Calculated properties

PET-MAD-S 1.6 (machine-learned potential) gives CuPt-ordered InGaSb₂ a volume of 32 Å³/atom.

r²SCAN gives a sheet of 3R-WS2 (space group R3m) (1 layer) an electron affinity of 3.8 eV.